Computed values

Q: What does r2SCAN meta-GGA give for an O atom (bonded to 1 In, 1 Ga and 1 Zn; 3.20 Å from the defect) at interstitial H (charge -1; as H on metal; nearest metals Zn at 1.7 Å, In at 2.1 Å, Zn at 2.9 Å, In at 2.9 Å and Ga at 3.3 Å) in amorphous InGaZnO4 of low density (4.75 g/cm³) (remark: such values missed their lab check; a learned potential made the glass; usually not the lowest form at this charge)?
A: The ¹⁷O quadrupolar coupling constant C_Q is 4.84 MHz and the quadrupolar asymmetry is 0.62.